Relaxed structures from a DFT study of these cases:
- MoO2Cl2 adsorbed on a full inhibitor layer of butanethiol (bound by BuSH + OH* → C4H9S* + H2O; 5.5 per nm²) on hydroxylated wurtzite ZnO(0001), with 5.6 bridging OH per nm²
- the reaction [C4H9S]* + MoO2Cl2 → Cl* + [C4H9S]MoO2Cl at a full inhibitor layer of butanethiol (bound by BuSH + OH* → C4H9S* + H2O; 5.5 per nm²) on hydroxylated wurtzite ZnO(0001), with 5.6 bridging OH per nm²
- the reaction MoO2Cl2 → MoO2Cl* + Cl* at a full inhibitor layer of butanethiol (bound by BuSH + OH* → C4H9S* + H2O; 5.5 per nm²) on hydroxylated wurtzite ZnO(0001), with 5.6 bridging OH per nm²
- MoO2Cl2 adsorbed on a full inhibitor layer of butanethiol (bound by BuSH + OH* → C4H9S* + H2O; 5.5 per nm²), less one molecule per cell, on hydroxylated wurtzite ZnO(0001), with 5.6 bridging OH per nm²
- the reaction [C4H9S]* + MoO2Cl2 → Cl* + [C4H9S]MoO2Cl at a full inhibitor layer of butanethiol (bound by BuSH + OH* → C4H9S* + H2O; 5.5 per nm²), less one molecule per cell, on hydroxylated wurtzite ZnO(0001), with 5.6 bridging OH per nm²

They can include metastable forms and reference structures, such as a clean host or a free molecule. Learned potentials proposed many of the starting structures, and made any amorphous part.

A slab (C32Cl2H80MoO66S8Zn64), relaxed in r2SCAN+rVV10 with the first 72 atoms held:
253
Lattice="12.9027 0 0 -6.4513 11.174 0 0 0 35" pbc="T T F"
H -0.041 1.796 6
H 6.411 1.796 6
H -1.653 4.59 6
H 4.798 4.59 6
H -3.266 7.383 6
H 3.185 7.383 6
H -4.879 10.177 6
H 1.572 10.177 6
O -0.044 1.796 6.964
O 3.194 1.811 6.997
O 6.407 1.796 6.964
O 9.645 1.811 6.997
O -1.657 4.589 6.964
O 1.581 4.605 6.997
O 4.794 4.589 6.964
O 8.033 4.605 6.997
O -3.27 7.383 6.964
O -0.032 7.398 6.997
O 3.182 7.383 6.964
O 6.42 7.398 6.997
O -4.883 10.176 6.964
O -1.644 10.192 6.997
O 1.569 10.176 6.964
O 4.807 10.192 6.997
Zn 4.696 0.817 7.592
Zn 11.148 0.817 7.592
Zn 1.662 0.919 7.625
Zn 8.113 0.919 7.625
Zn 3.084 3.61 7.592
Zn 9.535 3.61 7.592
Zn 0.049 3.712 7.625
Zn 6.5 3.712 7.625
Zn 1.471 6.404 7.592
Zn 7.922 6.404 7.592
Zn -1.564 6.506 7.625
Zn 4.887 6.506 7.625
Zn -0.142 9.197 7.592
Zn 6.309 9.197 7.592
Zn -3.177 9.299 7.625
Zn 3.275 9.299 7.625
O 1.54 0.836 9.559
O 7.991 0.836 9.559
O 4.808 0.884 9.586
O 11.26 0.884 9.586
O -0.073 3.629 9.559
O 6.379 3.629 9.559
O 3.196 3.677 9.586
O 9.647 3.677 9.586
O -1.686 6.423 9.559
O 4.766 6.423 9.559
O 1.583 6.471 9.586
O 8.034 6.471 9.586
O -3.298 9.216 9.559
O 3.153 9.216 9.559
O -0.03 9.264 9.586
O 6.421 9.264 9.586
Zn 3.163 1.796 10.166
Zn 9.615 1.796 10.166
Zn 1.551 4.59 10.166
Zn 8.002 4.59 10.166
Zn -0.062 7.383 10.166
Zn 6.389 7.383 10.166
Zn -1.675 10.177 10.166
Zn 4.776 10.177 10.166
Zn -0.034 1.787 10.272
Zn 6.417 1.787 10.272
Zn -1.647 4.58 10.272
Zn 4.804 4.58 10.272
Zn -3.26 7.374 10.272
Zn 3.191 7.374 10.272
Zn -4.873 10.168 10.272
Zn 1.578 10.168 10.272
O 9.646 1.832 12.139
O 1.528 4.532 12.137
O -0.032 7.425 12.141
O 4.762 10.117 12.14
O 6.382 1.733 12.205
O -0.049 1.8 12.224
O 3.156 1.792 12.16
O -1.66 4.59 12.225
O 4.819 4.626 12.204
O 8 4.59 12.159
O -3.291 7.32 12.205
O 3.175 7.391 12.22
O 6.388 7.382 12.16
O -4.853 10.211 12.206
O -1.67 10.172 12.161
O 1.566 10.175 12.225
Zn 11.225 0.814 12.74
Zn 1.547 6.404 12.734
Zn 8.059 0.884 12.8
Zn 6.412 3.615 12.775
Zn 3.186 3.668 12.76
Zn 9.603 3.677 12.843
Zn -1.615 6.473 12.803
Zn -3.261 9.2 12.78
Zn 6.42 9.255 12.775
Zn 4.736 0.847 12.855
Zn 1.562 0.887 12.887
Zn -0.066 3.656 12.902
Zn 7.967 6.439 12.86
Zn 4.789 6.482 12.876
Zn 3.164 9.245 12.902
Zn -0.069 9.265 12.862
O 11.239 0.68 14.674
O 8.166 0.946 14.733
O 6.402 3.466 14.698
O 3.309 3.731 14.7
O 1.565 6.271 14.665
O -1.506 6.53 14.737
O -3.261 9.051 14.703
O 6.555 9.316 14.717
O 9.577 3.727 14.84
O 1.513 0.916 14.874
O 4.666 0.853 14.85
O -0.144 3.652 14.89
O 7.909 6.448 14.857
O 4.738 6.517 14.857
O 3.092 9.241 14.889
O -0.079 9.32 14.867
Zn 6.419 1.654 15.423
Zn 9.764 1.836 15.4
Zn 1.604 4.482 15.449
Zn 4.902 4.614 15.392
Zn -3.242 7.245 15.44
Zn 0.091 7.417 15.414
Zn -4.745 10.191 15.418
Zn -0.167 1.75 15.493
Zn 3.131 1.913 15.493
Zn 7.901 4.555 15.488
Zn -1.7 4.698 15.503
Zn 3.059 7.341 15.489
Zn 6.358 7.492 15.504
Zn -1.766 10.138 15.507
Zn 4.842 10.063 15.453
Zn 1.553 10.298 15.518
S 6.784 0.213 17.309
S 11.2 1.564 17.298
S 1.962 3.012 17.308
S 6.353 4.413 17.272
S -2.898 5.762 17.307
S 1.532 7.101 17.29
S 5.175 8.597 17.314
S -3.274 9.947 17.322
H 8.447 1.849 18
H 3.962 0.882 18.162
H 3.316 4.794 18.227
H -1.436 7.498 18.16
H 6.508 10.387 18.248
H -0.84 3.554 18.345
H 7.119 6.409 18.383
H 2.32 9.072 18.416
C 7.648 1.303 18.509
H 4.05 3.21 18.502
C 3.11 3.765 18.533
H 7.29 8.818 18.454
C 6.337 9.344 18.528
C 3.388 0.062 18.6
C -1.79 6.541 18.552
C -1.515 2.758 18.671
C 6.462 5.584 18.671
H -0.922 5.89 18.683
C 1.646 8.26 18.698
H 6.897 2.039 18.802
H 5.462 5.992 18.839
H 2.398 0.446 18.859
H 10.409 3.202 18.871
H 0.653 8.688 18.858
H 9.103 0.032 19.446
H -1.406 10.217 19.486
H 0.047 1.665 19.624
C 8.186 0.566 19.721
H 8.01 4.523 19.702
H 3.154 7.152 19.73
H -3.359 7.44 19.693
C -2.338 10.689 19.816
C -0.947 2.047 19.887
C 2.509 3.732 19.925
H 1.61 4.358 19.941
C 6.993 4.88 19.906
C -2.528 6.742 19.861
C 2.153 7.549 19.94
C 5.787 9.253 19.939
H 4.879 9.863 20.017
H 1.013 10.981 20.041
H 11.338 1.17 20.116
H 6.389 3.987 20.1
H 5.487 8.22 20.149
H 2.18 2.712 20.155
H -2.975 5.792 20.178
H 1.512 6.686 20.158
H 5.074 1.357 20.344
H -2.945 9.907 20.286
H 9.115 2.333 20.528
H -1.129 8.188 20.633
C 4.431 0.611 20.828
H 3.77 5.246 20.783
H -5.167 9.134 20.828
H -5.833 10.755 20.796
C 8.457 1.528 20.874
H 4.413 3.622 20.915
H -0.262 3.832 20.88
H 2.855 9.32 20.928
C 3.49 4.208 20.99
H 7.607 6.654 20.961
C -1.623 7.27 20.968
C 6.811 9.705 20.975
H 3.507 1.134 21.1
C -0.84 2.934 21.123
C 6.991 5.767 21.145
H 7.517 2.015 21.157
H -0.826 6.543 21.165
C 2.211 8.467 21.155
H 5.972 6.132 21.323
H 1.212 8.88 21.341
H -1.836 3.281 21.421
H 10.009 0.36 21.84
H -0.429 10.713 21.84
H 0.772 1.757 21.965
C 5.105 0.081 22.085
C 9.068 0.856 22.095
H -3.185 8.28 22.088
H 8.499 4.63 22.212
H 3.703 7.332 22.243
C -0.183 2.189 22.277
C -2.395 7.541 22.251
C 2.931 4.09 22.401
C 7.494 5.027 22.376
C 2.712 7.763 22.407
C 6.317 9.522 22.403
H 8.399 0.093 22.502
H 1.969 4.602 22.487
H 12.088 1.373 22.632
H 6.844 4.18 22.614
H -2.883 6.629 22.61
H 6.141 8.465 22.619
H 5.372 10.048 22.562
H -2.003 10.563 22.619
H 2.771 3.043 22.67
H 2.04 6.952 22.697
H 5.37 0.889 22.771
H 9.277 1.581 22.885
H -1.745 7.918 23.043
H 0.032 2.843 23.124
H 3.608 4.526 23.139
H 7.038 9.899 23.131
H 7.531 5.676 23.254
H 2.788 8.454 23.25
O -0.224 5.525 23.617
O 10.415 4.088 23.952
Mo -1.29 4.93 24.769
Cl -2.207 6.627 25.923
Cl -0.198 3.539 26.159

A slab (C32Cl2H80MoO66S8Zn64), relaxed in r2SCAN+rVV10 with the first 72 atoms held:
253
Lattice="12.9027 0 0 -6.4513 11.174 0 0 0 35" pbc="T T F"
H -0.041 1.796 6
H 6.411 1.796 6
H -1.653 4.59 6
H 4.798 4.59 6
H -3.266 7.383 6
H 3.185 7.383 6
H -4.879 10.177 6
H 1.572 10.177 6
O -0.044 1.796 6.964
O 3.194 1.811 6.997
O 6.407 1.796 6.964
O 9.645 1.811 6.997
O -1.657 4.589 6.964
O 1.581 4.605 6.997
O 4.794 4.589 6.964
O 8.033 4.605 6.997
O -3.27 7.383 6.964
O -0.032 7.398 6.997
O 3.182 7.383 6.964
O 6.42 7.398 6.997
O -4.883 10.176 6.964
O -1.644 10.192 6.997
O 1.569 10.176 6.964
O 4.807 10.192 6.997
Zn 4.696 0.817 7.592
Zn 11.148 0.817 7.592
Zn 1.662 0.919 7.625
Zn 8.113 0.919 7.625
Zn 3.084 3.61 7.592
Zn 9.535 3.61 7.592
Zn 0.049 3.712 7.625
Zn 6.5 3.712 7.625
Zn 1.471 6.404 7.592
Zn 7.922 6.404 7.592
Zn -1.564 6.506 7.625
Zn 4.887 6.506 7.625
Zn -0.142 9.197 7.592
Zn 6.309 9.197 7.592
Zn -3.177 9.299 7.625
Zn 3.275 9.299 7.625
O 1.54 0.836 9.559
O 7.991 0.836 9.559
O 4.808 0.884 9.586
O 11.26 0.884 9.586
O -0.073 3.629 9.559
O 6.379 3.629 9.559
O 3.196 3.677 9.586
O 9.647 3.677 9.586
O -1.686 6.423 9.559
O 4.766 6.423 9.559
O 1.583 6.471 9.586
O 8.034 6.471 9.586
O -3.298 9.216 9.559
O 3.153 9.216 9.559
O -0.03 9.264 9.586
O 6.421 9.264 9.586
Zn 3.163 1.796 10.166
Zn 9.615 1.796 10.166
Zn 1.551 4.59 10.166
Zn 8.002 4.59 10.166
Zn -0.062 7.383 10.166
Zn 6.389 7.383 10.166
Zn -1.675 10.177 10.166
Zn 4.776 10.177 10.166
Zn -0.034 1.787 10.272
Zn 6.417 1.787 10.272
Zn -1.647 4.58 10.272
Zn 4.804 4.58 10.272
Zn -3.26 7.374 10.272
Zn 3.191 7.374 10.272
Zn -4.873 10.168 10.272
Zn 1.578 10.168 10.272
O 9.647 1.83 12.139
O 1.528 4.53 12.137
O -0.031 7.425 12.14
O 4.762 10.116 12.139
O 6.382 1.732 12.206
O -0.049 1.803 12.223
O 3.156 1.793 12.161
O -1.661 4.589 12.225
O 4.818 4.625 12.205
O 8.001 4.587 12.159
O -3.291 7.323 12.205
O 3.178 7.389 12.22
O 6.389 7.38 12.159
O -4.854 10.213 12.205
O -1.67 10.173 12.16
O 1.567 10.174 12.225
Zn 11.226 0.813 12.738
Zn 1.548 6.403 12.732
Zn 8.06 0.883 12.8
Zn 6.411 3.613 12.775
Zn 3.186 3.668 12.766
Zn 9.603 3.674 12.846
Zn -1.616 6.473 12.8
Zn -3.262 9.203 12.779
Zn 6.421 9.254 12.771
Zn 4.734 0.847 12.857
Zn 1.561 0.89 12.889
Zn -0.066 3.657 12.907
Zn 7.968 6.437 12.859
Zn 4.792 6.48 12.879
Zn 3.165 9.244 12.9
Zn -0.07 9.266 12.861
O 11.244 0.675 14.671
O 8.17 0.944 14.733
O 6.402 3.462 14.699
O 3.308 3.731 14.708
O 1.568 6.268 14.662
O -1.507 6.534 14.733
O -3.265 9.059 14.702
O 6.557 9.312 14.712
O 9.577 3.72 14.844
O 1.509 0.92 14.875
O 4.663 0.853 14.853
O -0.151 3.655 14.896
O 7.912 6.443 14.854
O 4.747 6.515 14.861
O 3.095 9.239 14.887
O -0.083 9.319 14.864
Zn 6.42 1.648 15.421
Zn 9.77 1.827 15.406
Zn 4.904 4.612 15.397
Zn -3.244 7.256 15.437
Zn 0.092 7.417 15.406
Zn 4.847 10.06 15.449
Zn -4.751 10.197 15.42
Zn -0.172 1.752 15.498
Zn 3.127 1.912 15.501
Zn 1.601 4.482 15.457
Zn 7.901 4.551 15.487
Zn -1.709 4.707 15.499
Zn 3.067 7.338 15.486
Zn 6.369 7.492 15.506
Zn -1.769 10.138 15.512
Zn 1.555 10.292 15.513
S 6.784 0.193 17.3
S 11.198 1.555 17.307
S 1.95 3.004 17.317
S 6.358 4.401 17.275
S -2.91 5.796 17.305
S 1.535 7.093 17.276
S 5.188 8.601 17.313
S -3.285 9.947 17.325
H 8.451 1.822 17.991
H -1.453 7.541 18.14
H 3.968 0.872 18.181
H -0.898 3.614 18.253
H 3.229 4.812 18.282
H 6.457 10.401 18.319
H 7.094 6.414 18.378
H 2.306 9.053 18.433
C 7.654 1.275 18.5
H 4.06 3.263 18.462
C 3.091 3.76 18.547
C -1.774 6.571 18.527
H 7.257 8.84 18.538
C 3.403 0.044 18.618
C -1.565 2.826 18.613
H -0.89 5.935 18.615
C 6.294 9.352 18.58
C 6.47 5.569 18.676
C 1.647 8.226 18.703
H 6.906 2.011 18.801
H 10.347 3.265 18.758
H 2.418 0.423 18.904
H 5.462 5.945 18.87
H 0.648 8.635 18.878
H 9.128 0.019 19.43
H -1.399 10.139 19.445
C 8.198 0.53 19.705
H 0.002 1.886 19.726
H 8.074 4.555 19.669
H 3.186 7.139 19.711
H -3.303 7.433 19.754
C -2.298 10.648 19.809
C -1.025 2.229 19.899
C 7.05 4.877 19.896
C -2.461 6.739 19.87
C 2.171 7.493 19.925
C 2.549 3.635 19.96
H 1.611 4.195 20.043
C 5.672 9.225 19.958
H 4.743 9.806 19.99
H 1.039 10.926 20.011
H 6.48 3.963 20.098
H 1.561 6.599 20.104
H 5.389 8.179 20.128
H 11.293 1.342 20.168
H 2.303 2.587 20.166
H -2.886 5.779 20.185
H 5.219 1.27 20.308
H -2.919 9.892 20.304
H 9.075 2.311 20.533
H -1.06 8.192 20.612
C 4.551 0.556 20.807
H -0.515 4.138 20.751
H 3.763 5.198 20.795
C 8.443 1.483 20.871
H 4.502 3.61 20.85
H 7.626 6.667 20.947
C -1.507 7.249 20.943
C -1.051 3.229 21.05
C 3.554 4.141 20.99
H 2.816 9.241 20.995
H 7.574 9.167 20.964
H -6.084 10.749 20.975
H 3.662 1.12 21.104
C 7.042 5.759 21.138
H -0.678 6.54 21.054
C 6.609 9.678 21.073
H 7.489 1.937 21.163
H 10.816 3.539 21.238
C 2.183 8.368 21.173
H 6.014 6.091 21.335
H 1.172 8.755 21.351
H 10.038 0.36 21.815
H -0.301 10.638 21.79
C -1.222 11.168 22.047
C 9.078 0.811 22.08
H 0.603 2.381 22.154
H 8.602 4.671 22.178
H 3.663 7.203 22.247
H -3.014 8.167 22.207
C -0.439 2.66 22.321
C -2.193 7.448 22.287
C 3.084 3.959 22.426
C 7.587 5.035 22.361
C 2.666 7.622 22.407
C 6.026 9.378 22.447
H 8.439 0.015 22.47
H -0.974 1.761 22.64
H 6.969 4.166 22.605
H 2.106 4.42 22.582
H 5.845 8.307 22.566
H 5.074 9.893 22.599
H -1.872 10.447 22.552
H 2.991 2.897 22.669
H -2.615 6.509 22.655
H 1.998 6.792 22.65
H 5.485 0.78 22.762
H 9.256 1.526 22.886
O 2.085 0.424 22.956
H -1.497 7.823 23.041
H -0.469 3.377 23.145
H 3.784 4.405 23.136
H 7.617 5.685 23.238
H 6.7 9.685 23.249
H 2.718 8.277 23.28
Mo 2.314 0.232 24.606
O 3.559 1.265 25.045
Cl -3.571 9.279 25.07
Cl 0.436 0.828 25.686

A slab (C32Cl2H80MoO66S8Zn64), relaxed in r2SCAN+rVV10 with the first 72 atoms held:
253
Lattice="12.9027 0 0 -6.4513 11.174 0 0 0 35" pbc="T T F"
H -0.041 1.796 6
H 6.411 1.796 6
H -1.653 4.59 6
H 4.798 4.59 6
H -3.266 7.383 6
H 3.185 7.383 6
H -4.879 10.177 6
H 1.572 10.177 6
O -0.044 1.796 6.964
O 3.194 1.811 6.997
O 6.407 1.796 6.964
O 9.645 1.811 6.997
O -1.657 4.589 6.964
O 1.581 4.605 6.997
O 4.794 4.589 6.964
O 8.033 4.605 6.997
O -3.27 7.383 6.964
O -0.032 7.398 6.997
O 3.182 7.383 6.964
O 6.42 7.398 6.997
O -4.883 10.176 6.964
O -1.644 10.192 6.997
O 1.569 10.176 6.964
O 4.807 10.192 6.997
Zn 4.696 0.817 7.592
Zn 11.148 0.817 7.592
Zn 1.662 0.919 7.625
Zn 8.113 0.919 7.625
Zn 3.084 3.61 7.592
Zn 9.535 3.61 7.592
Zn 0.049 3.712 7.625
Zn 6.5 3.712 7.625
Zn 1.471 6.404 7.592
Zn 7.922 6.404 7.592
Zn -1.564 6.506 7.625
Zn 4.887 6.506 7.625
Zn -0.142 9.197 7.592
Zn 6.309 9.197 7.592
Zn -3.177 9.299 7.625
Zn 3.275 9.299 7.625
O 1.54 0.836 9.559
O 7.991 0.836 9.559
O 4.808 0.884 9.586
O 11.26 0.884 9.586
O -0.073 3.629 9.559
O 6.379 3.629 9.559
O 3.196 3.677 9.586
O 9.647 3.677 9.586
O -1.686 6.423 9.559
O 4.766 6.423 9.559
O 1.583 6.471 9.586
O 8.034 6.471 9.586
O -3.298 9.216 9.559
O 3.153 9.216 9.559
O -0.03 9.264 9.586
O 6.421 9.264 9.586
Zn 3.163 1.796 10.166
Zn 9.615 1.796 10.166
Zn 1.551 4.59 10.166
Zn 8.002 4.59 10.166
Zn -0.062 7.383 10.166
Zn 6.389 7.383 10.166
Zn -1.675 10.177 10.166
Zn 4.776 10.177 10.166
Zn -0.034 1.787 10.272
Zn 6.417 1.787 10.272
Zn -1.647 4.58 10.272
Zn 4.804 4.58 10.272
Zn -3.26 7.374 10.272
Zn 3.191 7.374 10.272
Zn -4.873 10.168 10.272
Zn 1.578 10.168 10.272
O 9.645 1.83 12.139
O 1.534 4.529 12.139
O -0.03 7.418 12.139
O 4.756 10.119 12.137
O 6.386 1.732 12.206
O -0.048 1.806 12.223
O 3.163 1.794 12.162
O -1.661 4.589 12.225
O 4.822 4.623 12.205
O 8.004 4.588 12.159
O -3.29 7.324 12.204
O 3.18 7.387 12.222
O 6.389 7.378 12.159
O -4.855 10.216 12.203
O -1.674 10.178 12.159
O 1.562 10.176 12.224
Zn 11.227 0.817 12.737
Zn 1.55 6.401 12.736
Zn 8.061 0.883 12.807
Zn 6.415 3.613 12.776
Zn 3.191 3.668 12.774
Zn 9.604 3.674 12.849
Zn -1.617 6.472 12.803
Zn -3.263 9.205 12.773
Zn -0.075 9.262 12.85
Zn 6.417 9.255 12.757
Zn 1.566 0.895 12.884
Zn 4.742 0.851 12.865
Zn -0.064 3.662 12.907
Zn 7.97 6.437 12.859
Zn 4.793 6.476 12.883
Zn 3.158 9.245 12.896
O 11.25 0.682 14.67
O 8.173 0.938 14.742
O 6.414 3.463 14.699
O 3.321 3.727 14.716
O 1.573 6.265 14.668
O -1.51 6.532 14.736
O -3.27 9.064 14.696
O 6.544 9.317 14.696
O 9.579 3.718 14.847
O -0.104 9.307 14.847
O 1.518 0.928 14.869
O 4.683 0.857 14.865
O -0.145 3.667 14.895
O 7.915 6.445 14.856
O 4.752 6.506 14.868
O 3.078 9.244 14.882
Zn 6.436 1.661 15.445
Zn 9.771 1.825 15.415
Zn 4.922 4.603 15.412
Zn -3.243 7.266 15.447
Zn 0.092 7.412 15.406
Zn 4.832 10.062 15.433
Zn -4.77 10.198 15.405
Zn -0.159 1.764 15.487
Zn 3.139 1.907 15.513
Zn 1.612 4.476 15.46
Zn 7.908 4.554 15.494
Zn -1.714 4.708 15.502
Zn 3.073 7.342 15.479
Zn 6.375 7.498 15.494
Zn -1.777 10.141 15.502
Zn 1.516 10.282 15.503
S 6.776 0.196 17.32
S 11.225 1.572 17.292
S 1.965 3.001 17.328
S 6.385 4.368 17.299
S -2.915 5.816 17.315
S 1.548 7.131 17.274
S 5.187 8.595 17.289
S -3.324 9.935 17.295
H 8.074 2.041 18.194
H -1.639 7.652 18.233
H 6.549 10.389 18.181
H -1.004 3.672 18.27
H 3.207 4.828 18.305
H 7.044 6.461 18.292
H 8.908 0.499 18.417
H 3.787 0.792 18.416
H 4.096 3.305 18.426
H -0.784 6.115 18.41
H 2.238 9.159 18.382
C 7.942 0.999 18.499
C 3.114 3.765 18.547
C -1.756 6.601 18.512
C 6.275 9.393 18.538
C -1.589 2.82 18.625
C 6.467 5.603 18.644
H 7.189 8.801 18.624
C 1.647 8.29 18.682
C -3.227 11.08 18.718
H 10.294 3.167 18.813
H 5.445 5.941 18.836
H 0.631 8.63 18.896
H 2.204 0.22 18.956
H -1.534 10.134 19.609
H 0.075 1.957 19.65
H 8.146 4.772 19.676
H 3.307 7.351 19.654
H 4.644 10.085 19.737
C 7.421 0.927 19.922
C -0.963 2.229 19.874
C 7.099 5.016 19.892
C -2.264 6.479 19.937
C 2.267 7.608 19.889
C 5.55 9.48 19.866
C -2.558 10.4 19.9
H 6.462 1.456 19.987
C 2.612 3.586 19.969
H -3.202 7.036 20.046
H 11.421 1.3 20.135
H 1.654 4.105 20.09
H 6.604 4.071 20.144
H -2.499 5.431 20.15
H 1.75 6.659 20.074
H -3.076 9.461 20.127
H 2.416 2.524 20.158
H 5.216 8.479 20.162
H 0.768 11.055 20.181
H 8.604 2.568 20.645
H -0.276 6.487 20.744
H -6.187 11.085 20.705
H 9.375 1.003 20.809
H 4.582 3.605 20.823
H -0.495 4.117 20.791
H 3.8 5.173 20.8
H 7.525 6.908 20.837
H -1.059 8.052 20.768
H 4.336 1.087 20.891
C 8.415 1.522 20.913
C -1.232 6.985 20.941
C 3.621 4.108 20.987
H 2.771 9.398 20.975
C 6.416 10.067 20.973
C 3.927 0.103 21.148
C -1.006 3.185 21.059
C 7.02 5.965 21.083
C 2.211 8.471 21.144
H 7.339 9.484 21.058
H 10.854 3.458 21.264
H 5.969 6.222 21.268
H 1.172 8.77 21.328
H 2.901 0.279 21.495
H -0.66 10.513 21.934
H 0.645 2.265 22.121
H 8.68 5.101 22.176
H 3.779 7.402 22.195
H 4.715 10.572 22.224
C -0.382 2.589 22.313
C 7.63 5.361 22.339
C 5.684 10.07 22.307
C -1.693 10.652 22.26
C 7.944 1.437 22.358
C 3.178 3.9 22.428
C -1.637 6.751 22.389
C 2.753 7.743 22.365
H 6.965 1.908 22.48
H -2.077 9.667 22.533
H 2.209 4.369 22.614
H 7.104 4.446 22.625
H -1.721 5.681 22.602
H 2.149 6.859 22.588
H -2.606 7.206 22.603
H 7.849 0.397 22.679
H -0.946 1.717 22.65
H 3.075 2.834 22.653
H 5.496 9.052 22.655
H 8.641 1.935 23.035
O -4.441 8.727 23.043
H -0.355 3.309 23.134
H 3.896 4.324 23.133
H -0.907 7.173 23.084
H 6.246 10.602 23.08
H 4.779 0.101 23.157
H 7.587 6.052 23.184
H 2.755 8.381 23.252
Cl 2.042 0.421 24.583
Mo -4.406 9.342 24.604
O -2.979 8.799 25.291
Cl 6.762 8.51 25.77
